1. wurtzite AlN alloyed with Ca and Si at 8.33% and 8.33% of the cation sites, respectively, (0001) thin film under -2% biaxial strain, one quasirandom Al40Ca4Si4N48 supercell: r2SCAN+rVV10 mean Bader charge of Al 2.50 e, mean Bader charge of Ca 1.41 e, mean Bader charge of Si 3.15 e, mean Bader charge of N -2.46 e
2. one niobium atom on an unsupported, defect-free monolayer of GaSe: HSE06+rVV10 on r2SCAN+rVV10 geometries (remark: not checked against measurements; the top is a crossing of two electronic states; a trap on the path costs more to leave; the highest hop lies on one face, not in the crossing) barrier to pass through the sheet from where it lands 0.00 eV
3. SiO2/Si(001) (model 2), Si dangling bond (backed by three Si, a centre of the Pb family) near the interface, 1.2 Å into the Si from interface 2, total charge 0, reaction: Si• + H2 → Si-H + H: LC-ωPBE + transition-state theory with a kT/h prefactor (remark: one path at one site in one model; the released atom ends up bonded, not free; the same calculation in HSE06 missed its lab check) log10 of the zero-point-corrected forward rate per second (at 125 °C) 4.2, log10 of the zero-point-corrected forward rate per second (at 400 °C) 8.0, log10 of the zero-point-corrected reverse rate per second (at 125 °C) 3.1, log10 of the zero-point-corrected reverse rate per second (at 400 °C) 7.4
4. monoclinic HfO2 (-111) surface after fluorination (18.3 × 10¹⁴ F atoms/cm²), surface F atom (bonded to 3 Hf; 1.4 Å below the surface's top heavy atom; one of 3 alike): PBEsol ΔSCF on r2SCAN+rVV10 geometries (remark: its lab check passed, but had no case like this; the surface is metastable, as it has a lower form) core-level F 1s binding energy (from the vacuum level, calibrated to one measured line) 693.67 eV
5. gaseous CHClBr2, name: dibromochloromethane: r2SCAN-D4//ωB97X-D3(BJ) (remark: this method's mean absolute error is over its lab check's limit) vertical ionization energy 10.07 eV
6. (Ta, N)-codoped TiO2 in the α-PbO2 structure (1 Ta_Ti + 1 N_O in 16 f.u.), stress-free P1 structure, lowest-energy arrangement identified: r2SCAN+rVV10 (remark: not checked against measurements; the α-PbO2-type cell's phonons weren't tested) mean bond length of Ti 1.944 Å, effective coordination number of Ti 5.6, mean bond length of Ta 1.983 Å, effective coordination number of Ta 5.7
7. monoclinic gallium oxide, N–N complex (NO–NO), charge 0, on the O site with 3 Ga at 1.84 to 1.94 Å, atom: Ga with 3 O at 1.84 to 1.87 Å and 1 N at 1.94 Å, 1.9 Å from the defect: HSE06 ΔSCF on r2SCAN geometries (remark: such values missed their lab check, which had only other elements) core-level Ga 2p binding-energy shift (relative to the same site in the perfect crystal) -0.08 eV, core-level Ga 2p binding-energy shift (relative to the mean over Ga's sites in the perfect crystal) -0.03 eV
8. 3-hexyne adsorbed on bare W(110), associative (non-dissociative) adsorption at 0.88 nm⁻²: r2SCAN+rVV10 (remark: this method missed its lab check) adsorption energy (negative if bound) -5.03 eV
9. amorphous Ga-Zn-O with Ga:Zn = 2:1, Zn atom (bonded to 4 O; 3.36 Å from the defect) at an O vacancy holding one H (charge +1; as H on metal; the missing O was bonded to 3 Ga; nearest metals Ga at 1.8 Å, Ga at 2.0 Å, Ga at 2.3 Å, Ga at 3.3 Å and Zn at 3.4 Å): r2SCAN meta-GGA (remark: such values missed their lab check; a learned potential made the glass) quadrupole coupling C_Q of ⁶⁷Zn -14.3 MHz, field-gradient asymmetry η 0.59
10. diamond cubic silicon in Fd-3m, cubic, Zn on a lattice site (ZnSi), defect charge of -2: r2SCAN + T-matrix (remark: not checked against measurements) resonant phonon-scattering frequency 3.0 THz
11. gaseous Ni(CO)2(N2), name: dicarbonyl(dinitrogen)nickel: ωB97M-V//ωB97X-D3(BJ) Ni 3d share of the orbital emptied by vertical ionization 78 %, C 2p share of the orbital emptied by vertical ionization 5 %, N 2p share of the orbital emptied by vertical ionization 5 %, C 2s share of the orbital emptied by vertical ionization 4 %, root-mean-square radius of the orbital emptied by vertical ionization 1.2 Å
12. oxygen-deficient ferroelectric o-phase Hf0.5Zr0.5O2 (Pca2_1), uncompensated, O-site vacancy fraction 1.56%, coherently strained (111) film, +2% biaxial, disorder represented by one Hf16Zr16O63 quasirandom cell, single ferroelectric domain, 1-axis long, 3-axis parallel to the fluorite-referenced polarization: DFT (PBEsol) (remark: not checked against measurements) piezoelectric constant d33,f of a clamped film (along its normal) -1.12 pm/V
13. gaseous Ir(iPr-amd), name: (N,N'-diisopropylacetamidinato)iridium: r2SCAN-D4//ωB97X-D3(BJ) (remark: not checked against measurements; a ground state's spin is unsure) adiabatic electron affinity (the anion is rearranged) 0.83 eV, anion vertical detachment energy (the anion is rearranged) 1.34 eV
14. quartz (silica) in P3221, trigonal, B at an interstitial site (B_{i}), defect charge of +1: r2SCAN meta-GGA (remark: such values missed their lab check) initial-state O 1s binding-energy shift from the perfect crystal (one atom 0.6 Å from the defect's centre) 1.48 eV, initial-state O 1s binding-energy shift from the perfect crystal (one atom 1.8 Å from the defect's centre) 1.24 eV, initial-state O 1s binding-energy shift from the perfect crystal (one atom 2.3 Å from the defect's centre) 3.33 eV, initial-state O 1s binding-energy shift from the perfect crystal (one atom 2.9 Å from the defect's centre) 0.67 eV, initial-state O 1s binding-energy shift from the perfect crystal (mean over 2 atoms 3.0 Å from the defect's centre, the 3rd highest in value of 3 sorts there) 0.82 eV, initial-state O 1s binding-energy shift from the perfect crystal (one atom 3.0 Å from the defect's centre, the 2nd highest in value of 3 sorts there) 0.87 eV
15. beta-silicon nitride in P63/m, hexagonal, H–B complex (H_{i}–B_{Si}), charge -1, spin 1/2, about C1 symmetry, nucleus: Si with 4 N at 1.73 to 1.76 Å, 2.63 Å from the atom with the most spin: r2SCAN on HSE06 geometries (remark: this charge is never the stable one) net spin on the atom (in its Voronoi cell) -0.001 electrons
16. amorphous InGaZnO4 (cooled at 270 K/ps), Zn atom (bonded to 3 O; to 4 O without the defect; 2.15 Å from the defect) at an O vacancy holding one H (charge -1; as H on metal; the missing O was bonded to 2 In and 1 Ga; nearest metals Zn at 1.5 Å, In at 1.9 Å, Zn at 2.1 Å, Zn at 2.6 Å and Ga at 3.0 Å): HSE06 on r2SCAN geometries (remark: such values missed their lab check; a learned potential made the glass; metals trap two of the electrons, and in HSE06 such forms are almost never as stable as charge +1; includes a lasting rearrangement of the glass; the sign means little, as η is near 1) quadrupole coupling C_Q of ⁶⁷Zn -47.9 MHz